Calculated properties

r²SCAN run on cubic Ce3ThO8 [Pm-3m] finished: density = 7.87 g/cm³, energy above competing phases = 7 meV/atom, cohesive energy = 7.21 eV/atom
r²SCAN run on orthorhombic Zr2Re7N14 [C2221], neutral missing N atom (v_N) finished: change of the net moment by a vacancy = 0.89 μB
r²SCAN run on orthorhombic Ni8Cu3Ga4Ge2Si2 [Amm2] finished: net moment = 0.00 μB/atom
r²SCAN run on tetragonal ZnCN2 [P4122] finished: energy of formation = -0.10 eV/atom
r²SCAN run on orthorhombic LaSc2O4(131) surface [Cmcm] finished: surface energy = 1.08 J/m2
r²SCAN run on Cs3Ti10O10N5 [C2/m] finished: density = 4.99 g/cm³, energy above competing phases = 13 meV/atom, cohesive energy = 6.18 eV/atom, states at Fermi level = 0.35 per eV per atom
r²SCAN run on monoclinic Ni6Pt [C2/m] finished: volume = 11.4 Å³/atom
r2SCAN+rVV10 run on orthorhombic Ta3Se7 [Pmmn], no spin finished: volume = 22.3 Å³/atom
GGA-PBEsol run on Rh2WO6 [P-31m], (10-12) surface finished: surface energy = 1.58 J/m2
HSE06 run on monoclinic CdZnBe3S5 [P21] finished: calculated band gap = 4.41 eV
r²SCAN run on trigonal Y6Ni23 [P3m1] finished: shear modulus = 59 GPa, Young's modulus = 155 GPa
r2SCAN+rVV10 run on rhombohedral Y3BiO6 [R-3] finished: elongation of the equilibrium shape = 1.07, flatness of the equilibrium shape = 1, share of the equilibrium shape on its main form of face = 23 %, mean surface energy of the equilibrium shape = 1.13 J/m², formation energy of a 5 nm particle = -3.059 eV per atom, sphericity of the equilibrium shape = 0.96
r²SCAN run on monoclinic CaBAsO5 [P21/c] finished: volume = 11.4 Å³/atom
HSE06, as a correction to r2SCAN+rVV10 run on tetragonal LiLaOTe(001) surface [P4/nmm] finished: ionisation energy by HSE06 at the most stable face = 4.80 eV, electron affinity by HSE06 = 1.84 eV
r²SCAN run on TiIrGe [Pnma], (100) surface finished: surface energy = 1.77 J/m2
HSE06 run on orthorhombic ordered Ga0.5Al0.5N [Pna21] finished: calculated least direct gap = 4.40 eV, density = 4.76 g/cm³, energy above competing phases = 2 meV/atom
r²SCAN run on trigonal Ba8AcZn3Ta6O27 [P-31m], neutral missing O atom (v_O) finished: change of the net moment by a vacancy = 1.88 μB
r2SCAN+rVV10 run on hexagonal Cd3BeTe4 [P63mc] finished: energy of formation = -0.48 eV/atom
Slack's formula on r2SCAN's elastic constants run on cubic TiV2O7 [Pa-3] finished: lattice thermal conductivity at 300 K by Slack's formula = 2.9 W/(m K)
HSE06 run on trigonal NaAgGeF6 [P321] finished: volume = 15.1 Å³/atom
r2SCAN+rVV10 run on rhombohedral ordered Cd0.8Zn0.2Se(11-23) surface [R3m] finished: surface energy = 0.55 J/m2
r²SCAN run on tetragonal NaPdVO4 [P4122] finished: net moment = 0.00 μB/atom
r²SCAN run on cubic Ag3PO4 [P-43m] finished: calculated band gap = 0.21 eV
r²SCAN run on monoclinic Ti2Si2PSe [P21/m] finished: bulk modulus = 129 GPa
r²SCAN run on monoclinic ordered Sn0.5Ge0.5I2 [P2/m] finished: electronic permittivity by r2SCAN = 6.29
r2SCAN+rVV10 run on LaBiO [P4/nmm] finished: shear modulus = 27 GPa, Young's modulus = 70 GPa
r2SCAN+U run on monoclinic Ag3NiF6 [P21/c] finished: bulk modulus = 77 GPa
r²SCAN run on tetragonal Pt4Cu3Sb [I4/mmm] finished: net moment = 0.00 μB/atom
r2SCAN+rVV10 run on Hf3Ni3As4 [I-43d] finished: bulk modulus = 161 GPa
r²SCAN run on Cu2CdZrO4 [P2/c] finished: density = 5.79 g/cm³, energy above competing phases = 73 meV/atom, cohesive energy = 5.08 eV/atom
LDA run on tetragonal Ta7Si5As6S [P-4m2] finished: net moment = 0.00 μB/atom
r2SCAN0 run on monoclinic LiSr15(O2)16 [C2] (remark: the magnetic order is undecided) finished: largest atomic moment = 0.31 μB, magnetisation = 0.02 T